Compound & Case & Functional & Mean Bader charge of the F bonded to it (before the kick) [e] & Mean Bader charge of the Mo bonded to it (before the kick) [e] \\
\hline
surface obtained by adding 4.8 F atoms per nm² to bare Mo(110) & recoil ejection of MoF from the surface, kick along the outward normal to the group MoF as a whole with ligands that it shared with its neighbours, which has 10 Mo-Mo, 1 Mo-F and 2 F-Mo bonds to the surface and whose Mo lies 1.37 Å below the highest atom, 0.84 nm² cell at 0 K & r2SCAN & -0.72 & 0.13 \\